ordered Sc₀.₆In₀.₂Ga₀.₂N (Cm, #8), neutral vacancy on the Sc sublattice (site 3 of 3), 30-atom host supercell / PBEsol (remark: doubtful: the moment doesn't fit the electron count, so bands are partly filled on this k-mesh) / computed widest gap near the Fermi level: 1.341 eV / computed gap between filled and empty levels: 0.000 eV
ordered WSe₀.₂₅S₁.₇₅, neutral vacancy on the S sublattice (site 3 of 3) in a sheet, 36-atom host supercell / PBE / computed widest gap near the Fermi level: 1.365 eV / computed gap between filled and empty levels: 1.365 eV
ordered Ge₀.₅Si₀.₅SSe (P1, #1), Te substitutional on Se, sublattice concentration 1/12 / HSE06@PBE / computed widest gap near the Fermi level: 2.320 eV / computed gap between filled and empty levels: 2.320 eV
scheelite-type SrWO₄, vanadium substitutional on W, sublattice concentration 1/4 / r2SCAN / computed widest gap near the Fermi level: 3.730 eV / computed gap between filled and empty levels: 0.085 eV